Simulation summary

| Formula | Symmetry | System | Functional | Remark | Result |
|---|---|---|---|---|---|
| MoRh | R-3m | +2% biaxial strain in the (0001) plane | DFT-PBEsol | doubtful | density of states within about 0.2 eV of the Fermi level 0.916 states/eV per atom; mean Fermi velocity 5.882 10⁵ m/s; energy relative to the unstrained cell 20.25 meV/atom; mean in-plane stress, positive in tension 11.06 GPa |
| Li2ZnNbO4 | P-6m2 | on the lattice of Li2ZnVO4 | DFT (r2SCAN) | doubtful | density of states within about 0.2 eV of the Fermi level 0.046 states/eV per atom |
| trigonal ordered Sn$_{0.25}$Si$_{0.75}$ | P3m1, No. 156 | on the lattice of GeSi3 | rSCAN | - | density of states within about 0.2 eV of the Fermi level 0.071 states/eV per atom |
| orthorhombic TaTiO$_{4}$ | Cmmm, No. 65 | - | DFT (r2SCAN) | - | density of states within about 0.2 eV of the Fermi level 0.439 states/eV per atom; spin polarisation near the Fermi level 72.66 %; largest spin moment on one atom 0.506 μB |